DFT results

formula	space group	case	functional	remark	mean nearest-neighbour distance [Å]	film thickness t from the outermost nuclear positions [Å]	shortest nearest-neighbor distance [Å]
AlCuPt	P-3m1, #164	(11-20) face, film 6.4 angstroms in thickness	DFT (r2SCAN)	-	2.529	4.365	2.448
Ir2Rh7	P-31m, #162	(11-20) face, film 4.6 angstroms in thickness	DFT (r2SCAN)	-	2.533	3.343	2.506
Nd2CN2O2	P-3m1	(11-20) surface, 3.8 Å film	DFT (PBEsol)	-	1.762	1.949	1.234
Cr2RuV3	P4/mmm, #123	(1 1 0) face, film 6.2 angstroms in thickness	DFT (r2SCAN)	-	2.467	4.059	2.430
Ge4Pd2Pt	R-3m, #166	(11-20) face, film 3.9 angstroms in thickness	DFT (r2SCAN)	-	2.456	2.513	2.451
F6KRb2Rh	Fm-3m, #225	(1 1 0) face, film 6.3 angstroms in thickness	hybrid DFT (HSE06)	-	2.190	5.165	1.951
MnIr2Ni6	P-1	(100) surface, 8.6 Å film	DFT (r2SCAN)	not the ground state	2.437	7.911	2.376
Ba2CI2N2	C2/m, #12	(0 1 0) face, film 9.5 angstroms in thickness	hybrid DFT (HSE06)	-	2.245	8.482	1.222
magnesium hafnate	R-3, #148	(10-11) face, film 8.7 angstroms in thickness	hybrid DFT (HSE06)	-	1.964	8.060	1.881
AlBaZn2	R3m, #160	(11-20) face, film 8.7 angstroms in thickness	DFT (r2SCAN)	-	2.768	7.512	2.513
CdSeTeZn	Cc, #9	(0 1 0) face, film 8.6 angstroms in thickness	hybrid DFT (HSE06)	-	2.536	7.193	2.423
Ag2Al	P4/nmm, #129	(1 0 1) face, film 11.1 angstroms in thickness	DFT (r2SCAN)	-	2.783	10.08	2.749
NbRh8	I4/mmm, #139	(0 0 1) face, film 3.8 angstroms in thickness	DFT (r2SCAN)	-	2.558	1.792	2.525
Sc3SeS2	Immm	(001) surface, 22.2 Å film	DFT (r2SCAN)	-	2.596	20.69	2.570
Ru3Sc4Si	P4/mmm, #123	(1 1 0) face, film 9.1 angstroms in thickness	DFT (r2SCAN)	-	2.684	7.500	2.589
Mg4Pt2PdAg	R-3m	(11-20) surface, 4.5 Å film	DFT (r2SCAN)	-	2.670	2.630	2.641